Computed values

dissociative electron attachment to gas-phase GeF4(py) yielding GeF4⁻ and pyridine, py: pyridine
functional: PBE0-D3(BJ)//ωB97X-D3(BJ)
remark: not checked against measurements
0 K thermochemical limit for the reaction: -0.70 eV

gas-phase dissociative electron attachment e⁻ + SiMe3(NCO) → SiMe3 + NCO⁻
functional: ωB97M-V//ωB97X-D3(BJ)
remark: not checked against measurements
0 K thermochemical limit for the reaction: 1.94 eV

gas-phase electron-impact dissociative ionization e + ZrCl3(NC4H8) → ZrCl2(NC4H8)⁺ + Cl + 2e, ligand: pyrrolidino
functional: r2SCAN-D4//ωB97X-D3(BJ)
remark: not checked against measurements
0 K thermochemical limit for the reaction: 11.65 eV

the gas-phase dissociative ionization e⁻ + ZrCl3(NEtMe) → ZrCl3 + NEtMe⁺ (rearranged) + 2 e⁻
functional: PBE0-D3(BJ)//ωB97X-D3(BJ)
remark: not checked against measurements
0 K thermochemical limit for the reaction: 9.05 eV